{"compound": "diamond cubic Si", "system": "Sb–C defect pair (Sb_Si–C_i), charge +1, Cs symmetry, local vibrational mode: the 2nd highest of 3, mainly a stretch of Si-C", "method": "r2SCAN", "change in harmonic wavenumber when the defect's carbon-12 atom is replaced by carbon-13 [cm^-1]": -28.1, "²⁸Si→³⁰Si isotope shift of the harmonic frequency for one Si atom 1.73 Å from the defect's C [cm^-1]": -6.7}